Simulation summary

Q: What does MACE-MPA-0 (machine-learned potential) give for YSiGeNbS8 (I-4m2, No. 119)?
A: The lowest zone-center optical phonon frequency (negative if imaginary) is -42.52 cm⁻¹.

Task: estimate the PBEsol result for Al3P2As (P3m1, No. 156) (+1% [0001] uniaxial strain, lateral dimensions fixed).
Answer: lowest zone-center optical phonon frequency (negative if imaginary) 75.52 cm⁻¹ and ε_∞ (isotropic average) 8.740

Task: estimate the PBEsol result for rock-salt SrSe (Fm-3m) (-1.2% uniaxial strain along [001]).
Answer: lowest zone-center optical phonon frequency (negative if imaginary) 134.2 cm⁻¹, ε_∞ (isotropic average) 5.427, direction-averaged n(0) 2.330 and n_e − n_o 0.007
When unstrained SrSe (Fm-3m) is measured, the refractive index is 2.22 (at 589 nm). When unstrained SrSe (rock-salt, Fm-3m) is measured, the electronic permittivity is 4.8.

Q: What does LDA give for Sb2Te3 (R-3m) (-3% biaxial strain in the (0001) plane)?
A: The lowest zone-center optical phonon frequency (negative if imaginary) is 51.68 cm⁻¹.

Q: What does r²SCAN give for ordered Mg0.75Zn0.25O (Pm-3m, No. 221) ([001], [110] shear strain component = +2.25%)?
A: The lowest zone-center optical phonon frequency (negative if imaginary) is 190.1 cm⁻¹, the ε_∞ (isotropic average) is 3.436 and the direction-averaged n(0) is 1.853.

Q: What does MACE-MPA-0 (machine-learned potential) give for TiHf2C2N (I4mm, No. 107)?
A: The lowest zone-center optical phonon frequency (negative if imaginary) is 128.4 cm⁻¹.

Q: What does SevenNet-l3i5 (machine-learned potential) give for Y2AlN3 (P-3m1, No. 164) (under 3 GPa pressure)?
A: The lowest zone-center optical phonon frequency (negative if imaginary) is 118.6 cm⁻¹.

Q: What does CHGNet 0.3.0 (machine-learned potential) give for half-Heusler ScPtSb?
A: The lowest zone-center optical phonon frequency (negative if imaginary) is 63.40 cm⁻¹.

Q: What does MACE-MPA-0 (machine-learned potential) give for MgZn2HgSe4 (Pmm2, No. 25) ((001)-plane biaxial strain: +1%, cell clamped out of plane)?
A: The lowest zone-center optical phonon frequency (negative if imaginary) is 31.25 cm⁻¹.

Task: estimate the PET-OMat-S (machine-learned potential) result for Tl4As3 (R-3m).
Answer: lowest zone-center optical phonon frequency (negative if imaginary) -46.10 cm⁻¹

Task: estimate the PET-MAD-S 1.6 (machine-learned potential) result for delta-TiH2.
Answer: lowest zone-center optical phonon frequency (negative if imaginary) 1151 cm⁻¹

Q: What does PET-OMat-S (machine-learned potential) give for La2BiTiO6 (Fm-3m, No. 225)?
A: The lowest zone-center optical phonon frequency (negative if imaginary) is -232.5 cm⁻¹.

Task: estimate the PBE+D3(BJ) result for GaS (R-3m, No. 166) ((0001) in-plane biaxial strain of +2.4%).
Answer: lowest zone-center optical phonon frequency (negative if imaginary) 70.37 cm⁻¹

Task: estimate the SevenNet-0 (machine-learned potential) result for ScB4N5 (R3m, No. 160).
Answer: lowest zone-center optical phonon frequency (negative if imaginary) -102.0 cm⁻¹

Task: estimate the PBEsol result for SnSiC2 (P3m1) (-0.75% biaxial strain in the (0001) plane).
Answer: lowest zone-center optical phonon frequency (negative if imaginary) 164.0 cm⁻¹

Q: What does r²SCAN give for Nb2O5 (Pmmn, No. 59)?
A: The lowest zone-center optical phonon frequency (negative if imaginary) is 39.34 cm⁻¹.

Q: What does PET-MAD-S 1.6 (machine-learned potential) give for InGaPSb (P3m1, No. 156) ((0001) in-plane biaxial strain of +1%)?
A: The lowest zone-center optical phonon frequency (negative if imaginary) is 46.86 cm⁻¹.

Q: What does SevenNet-l3i5 (machine-learned potential) give for La2NiTiO6 (P4/mmm, No. 123)?
A: The lowest zone-center optical phonon frequency (negative if imaginary) is -102.6 cm⁻¹.

Task: estimate the MACE-MPA-0 (machine-learned potential) result for CaNbO2S (P4/mmm, No. 123).
Answer: lowest zone-center optical phonon frequency (negative if imaginary) -182.7 cm⁻¹

Task: estimate the PBEsol result for Mg4N (Pm-3m, No. 221).
Answer: lowest zone-center optical phonon frequency (negative if imaginary) 206.2 cm⁻¹

Task: estimate the WC result for BaGeF6 (R-3m, No. 166) ((0001) in-plane biaxial strain of +1.6%).
Answer: lowest zone-center optical phonon frequency (negative if imaginary) -38.00 cm⁻¹

Task: estimate the PET-OMAD-S (machine-learned potential) result for BeZn2S2Se (P3m1).
Answer: lowest zone-center optical phonon frequency (negative if imaginary) 54.78 cm⁻¹

Task: estimate the PBE result for CaF2 (Pmc21, No. 26) ([100], [010] shear strain component = +2.25%).
Answer: lowest zone-center optical phonon frequency (negative if imaginary) 92.59 cm⁻¹ and ε_∞ (isotropic average) 2.240
In the lab, unstrained CaF2 (Fm-3m) shows an electronic permittivity of 2.05.

Task: estimate the GFN1-xTB (tight binding) result for B1 InN ((001) in-plane biaxial strain of +0.8%).
Answer: lowest zone-center optical phonon frequency (negative if imaginary) 240.2 cm⁻¹